First-principles data

crystal  space group  case  functional  remark  substitution energy [eV]
Sc6SiSe3S2  C2/m  Bi substituting for Sc (site 2 of 2), 1 in 18  vdW-DF2  doubtful: it includes the strain energy of another functional's geometry  3.99